DFT results

* reaction (CH3)2NNH2* → N(CH3)2* + NH2* on Ru(0001) precovered with 1.9 (MeCp) per nm², 1.59 nm² cell: rev-vdW-DF2 (remark: this method missed its lab check on clean surfaces' barriers; any barrier to entering the layer is left out) energy of the activated complex relative to the reactant in the gas phase -0.96 eV
* the reaction N2H4* → NH2NH* + H* on Mo(110) precovered with 6.2 I per nm², 1.12 nm² cell: rev-vdW-DF2 (remark: this method missed its lab check on clean surfaces' barriers; any barrier to entering the layer is left out) energy of the activated complex relative to the reactant in the gas phase -0.36 eV
* reaction Rh(acac)(cod)* → Rh(cod)* + acac* on Rh(111) precovered with 7.6 O per nm², 1.57 nm² cell, acac: acetylacetonate, cod: 1,5-cyclooctadiene: RPBE//rev-vdW-DF2 (remark: the layer has a lower arrangement that the search missed; the layer rearranges into a higher form than its reference, and a lower one may exist; the search may have missed a lower arrangement of the layer) energy of the activated complex relative to the reactant in the gas phase 2.50 eV
* elementary step HI_ad → H_ad + I_ad on the Ir(111) surface in the presence of 7.8 coadsorbed CO per nm², 1.03 nm² cell: RPBE//rev-vdW-DF2 (remark: the layer rearranges into a higher form than its reference, and a lower one may exist; any barrier to entering the layer is left out; the saddle is mainly another motion than the bond's breaking) energy of the activated complex relative to the reactant in the gas phase 0.86 eV